{"compound": "yttrium magnesium silicide YMg2Si2", "space_group": "P4/mmm, #123", "method": "r2SCAN", "shear modulus G [GPa]": 48, "elastic modulus (E) [GPa]": 118}
{"compound": "Ti2Ni3Ga", "space_group": "P-3m1", "method": "r2SCAN", "shear modulus G [GPa]": 68, "elastic modulus (E) [GPa]": 181}
{"compound": "nickel vanadium selenide NiVSe", "space_group": "Pnma, #62", "system": "spin polarization neglected", "method": "PBE", "shear modulus G [GPa]": 21, "elastic modulus (E) [GPa]": 59}
{"compound": "Tl2Hg3Se4", "space_group": "C2/c", "method": "r2SCAN+rVV10", "shear modulus G [GPa]": 13, "elastic modulus (E) [GPa]": 34}